DFT results

transition-state theory on ωB97M-V//r²SCAN+rVV10 gives the reaction [C6H6N]* + Hf(OiPr)4 → OiPr* + [C6H6N]Hf(OiPr)3 (Hf(OiPr)4 = tetraisopropoxohafnium) at a full inhibitor layer of aniline (bound by aniline + OH* → C6H6N* + H2O; 4.2 per nm²), less one molecule per cell, on amorphous HfO2 film surface with an areal OH density of 6.7/nm² (1.19 nm² cell, gas at 10 Pa) (remark: not checked against measurements; crowded by its periodic images; from a constrained structure, not a true saddle; one patch of a glass that a learned potential made; with estimated vibrations) an activation energy of the reaction from the adsorbed state, from the local Arrhenius slope at 250 °C of 0.43 eV and a log10 of the surface reaction rate constant relative to the adsorbed state, k in s⁻¹, T = 250 °C of 5.0.
transition-state theory on optB88-vdW//r²SCAN+rVV10 predicts that the reaction HfCl4 → HfCl3* + Cl* at a full inhibitor layer of butyltrihydroxysilane (bound by Si(nBu)(OH)3 → SiC4H11O3* + ½ H2; 5.1 per nm²) on clean Ru(0001) surface (1.57 nm² cell, gas at 10 Pa) (remark: not checked against measurements; from a constrained structure, not a true saddle; the inhibitors move aside, over an unknown barrier; the top may be a constrained point on the way into the layer; the top of the way in, as none of the reaction's own was located; with estimated vibrations) has an activation energy of the reaction from the adsorbed state, from the local Arrhenius slope at 250 °C of 0.51 eV, a log10 of the surface reaction rate constant relative to the adsorbed state, k in s⁻¹, T = 250 °C of 7.5, a base-10 logarithm of the reverse rate coefficient in s⁻¹ at 250 °C of 9.7 and a log10 of the forward turnover frequency in s⁻¹ at 250 °C, neglecting the reverse reaction of -1.3.
transition-state theory on r²SCAN+rVV10 gives the reaction O-H* + Hf(NMe2)4 → O-Hf(NMe2)3* + HNMe2 (Hf(NMe2)4 = tetrakis(dimethylamido)hafnium) at a full inhibitor layer of 3-hexyne (bound by hexyne + H* → C6H11*; 3.1 per nm²), less one molecule per cell, on O-terminated TiN(111) with 1 ML O on the sites of the next N layer and H on 1/3 of the O atoms (1.62 nm² cell, gas at 10 Pa) (remark: not checked against measurements; from a constrained structure, not a true saddle; with estimated vibrations) an activation energy of the reaction from the adsorbed state, from the local Arrhenius slope at 250 °C of 1.20 eV, a lg(A/s⁻¹) for the forward reaction of the adsorbed reactant, T = 250 °C of 9.9, a log10 of the surface reaction rate constant relative to the adsorbed state, k in s⁻¹, T = 250 °C of -1.7 and a log10 of the reactive sticking probability at 250 °C of -16.0.
transition-state theory on r²SCAN+rVV10 predicts that the reaction O-H* + Si(NCO)4 → O-Si(NCO)3* + HNCO at a full inhibitor layer of (dimethylamino)trimethylsilane (bound by SiMe3(NMe2) + H* → SiC3H9* + C2H7N; 0.7 per nm²) on SiOCH model surface of methylated a-SiO2 (2.8 Si-CH3/nm², 1.4 OH/nm²) (1.45 nm² cell, gas at 10 Pa) (remark: not checked against measurements; one patch of a glass that a learned potential made; the slab may have a lower form; with estimated vibrations) has an activation energy of the reaction from the adsorbed state, from the local Arrhenius slope at 250 °C of 1.70 eV, a lg(A/s⁻¹) for the forward reaction of the adsorbed reactant, T = 250 °C of 11.0, a log10 of the surface reaction rate constant relative to the adsorbed state, k in s⁻¹, T = 250 °C of -5.4, a base-10 logarithm of the reverse rate coefficient in s⁻¹ at 250 °C of -4.0, an EA (Arrhenius) for volatile product desorption at 250 °C of 0.29 eV and a log10 of the attempt frequency for desorption of the volatile product in s⁻¹ at 250 °C of 15.3.
transition-state theory on optB88-vdW//r²SCAN+rVV10 gives the reaction Co(iPr-amd)2 → C16H33CoN4* + H* (by C-H scission; Co(iPr-amd)2 = bis(N,N'-diisopropylacetamidinato)cobalt) on clean Cu(111) surface (1.48 nm² cell, gas at 10 Pa) (remark: r2SCAN+rVV10 missed its lab check on sticking probabilities; a lower, reacted state exists; the adsorbed molecule has a nearly broken bond) an activation energy of the reaction from the adsorbed state, from the local Arrhenius slope at 250 °C of 0.82 eV and a log10 of the surface reaction rate constant relative to the adsorbed state, k in s⁻¹, T = 250 °C of 5.6.
transition-state theory on rev-vdW-DF2//r²SCAN+rVV10 predicts that the reaction HfCl4 → HfCl3* + Cl* at a full inhibitor layer of trimethylamine (bound by NMe3 → C3H8N* + ½ H2; 3.4 per nm²) on bare W(110) (1.48 nm² cell, gas at 10 Pa) (remark: not checked against measurements; from a constrained structure, not a true saddle; the inhibitors move aside, over an unknown barrier; the top may be a constrained point on the way into the layer; with estimated vibrations) has an activation energy of the reaction from the adsorbed state, from the local Arrhenius slope at 250 °C of 0.32 eV and a log10 of the forward turnover frequency in s⁻¹ at 250 °C, neglecting the reverse reaction of -0.9.